## amorphous SiO₂ with 4.1 OH per 100 Å² of surface, reaction [C4H7O2]* + MoO2Cl2 → Cl* + [C4H7O2]MoO2Cl at a full inhibitor layer of butanoic acid (bound by nPrCOOH + OH* → C4H7O2* + H2O; 3.4 per nm²), 1.45 nm² cell
r2SCAN+rVV10 results
remark: not checked against measurements; one patch of a glass that a learned potential made; the slab has a lower form
saddle-point energy relative to the isolated reactants: 1.08 eV
activation barrier relative to the adsorbed state: 1.87 eV
E(adsorbed products) − E(separated reactants): -0.49 eV
E(separated products) − E(separated reactants): 0.50 eV

## amorphous Al₂O₃ with 7.2 OH per 100 Å² of surface, reaction O-H* + AlMe2(OiPr) → O-AlMe(OiPr)* + CH4 (AlMe2(OiPr) = isopropoxodimethylaluminium) at a full inhibitor layer of aniline (bound by aniline + OH* → C6H6N* + H2O; 4.5 per nm²), less one molecule per cell,, 1.11 nm² cell
r2SCAN+rVV10 results
remark: not checked against measurements; an unconfirmed saddle; one patch of a glass that a learned potential made; other bonds change too; the slab has a lower form
saddle-point energy relative to the isolated reactants: -0.45 eV
activation barrier relative to the adsorbed state: 0.59 eV
E_TS(inhibited) − E_TS(uninhibited), each at its best site: 1.45 eV

## bare W(110), reaction Mo(NMe2)4 → C8H23MoN4* + H* (by C-H scission; Mo(NMe2)4 = tetrakis(dimethylamido)molybdenum) at a full inhibitor layer of aniline (bound by aniline → C6H6N* + ½ H2; 2.0 per nm²), 1.48 nm² cell
rev-vdW-DF2//r2SCAN+rVV10 results
remark: not checked against measurements; an unconfirmed saddle
saddle-point energy relative to the isolated reactants: -0.21 eV
activation barrier relative to the adsorbed state: 0.62 eV
E_TS(inhibited) − E_TS(uninhibited), each at its best site: 3.61 eV

## bare TiSi₂ (C54) (001), reaction RuCp2 → C10H9Ru* + H* (by C-H scission, with further changes of bonds; RuCp2 = bis(cyclopentadienyl)ruthenium), 1.57 nm² cell
optB88-vdW//r2SCAN+rVV10 results
remark: r2SCAN+rVV10 missed its lab check on barriers; a higher saddle may lie on the way; other bonds change too; the slab has a lower form
saddle-point energy relative to the isolated reactants: -1.87 eV

## amorphous HfO2 with 6.7 OH per nm², reaction O-H* + HfCl4 → O-HfCl3* + HCl at a full inhibitor layer of iodoethane (bound by EtI → C2H5* + I*; 1.7 per nm²), 1.19 nm² cell
r2SCAN+rVV10 results
remark: not checked against measurements; one patch of a glass that a learned potential made
saddle-point energy relative to the isolated reactants: -0.54 eV
activation barrier relative to the adsorbed state: 1.20 eV
E_TS(inhibited) − E_TS(uninhibited), each at its best site: 1.11 eV
E(adsorbed products) − E(separated reactants): -0.72 eV
E(separated products) − E(separated reactants): -0.54 eV

## pristine Ru(0001), reaction [C4H9S]* + Ta(NMe2)5 → NMe2* + [C4H9S]Ta(NMe2)4 (Ta(NMe2)5 = pentakis(dimethylamido)tantalum) at a full inhibitor layer of butanethiol (bound by BuSH → C4H9S* + ½ H2; 5.7 per nm²), 1.57 nm² cell
optB88-vdW//r2SCAN+rVV10 results
remark: not checked against measurements; a surface atom is drawn up, over an unknown barrier; an inhibitor lifts off the surface, over an unknown barrier; from a constrained structure, not a true saddle
saddle-point energy relative to the isolated reactants: 7.28 eV
activation barrier relative to the adsorbed state: 8.16 eV

## a-Si₃N₄ slab terminated by NH₂ (4.3 nm⁻²) and NH (4.3 nm⁻²), reaction Ru(tmm)(CO)3 → Ru(tmm)(CO)2* + CO (Ru(tmm)(CO)3 = tricarbonyl(trimethylenemethane)ruthenium) at a full inhibitor layer of 1,2,4-triazole (bound by triazole + NH2* → C2H2N3* + NH3; 3.4 per nm²), less one molecule per cell,, 1.16 nm² cell
rev-vdW-DF2//r2SCAN+rVV10 results
remark: not checked against measurements; its edge-sharing tetrahedra may be unusually reactive; one patch of a glass that a learned potential made; the slab has a lower form
saddle-point energy relative to the isolated reactants: 1.34 eV
activation barrier relative to the adsorbed state: 2.03 eV
E_TS(inhibited) − E_TS(uninhibited), each at its best site: 0.35 eV
E(adsorbed products) − E(separated reactants): 0.68 eV
E(separated products) − E(separated reactants): 0.89 eV

## pristine Cu(111), reaction [C8H17S]* + HfCp(NMe2)3 → NMe2* + [C8H17S]Hf(C5H5)(NMe2)2 (HfCp(NMe2)3 = (cyclopentadienyl)tris(dimethylamido)hafnium) at a full inhibitor layer of 1-octanethiol (bound by OctSH → C8H17S* + ½ H2; 6.1 per nm²), less one molecule per cell,, 1.48 nm² cell
r2SCAN+rVV10 results
remark: not checked against measurements; a lower path may exist; from a constrained structure, not a true saddle
saddle-point energy relative to the isolated reactants: 5.79 eV
activation barrier relative to the adsorbed state: 6.36 eV